First-principles data

m-ZrO2, (C_O + Hf_Zr) complex, charge +1, spin 1/2, on the O site with 3 Zr at a mean 2.09 Å, about C1 symmetry, nucleus: Zr with 7 O at 2.04 to 2.29 Å, 3.15 Å from the atom with the most spin | HSE06 (remark: the isotropic part is numerically unsure by about 3 MHz; the isotropic part lacks core polarization) | ⁹¹Zr isotropic hyperfine coupling constant -16.4 MHz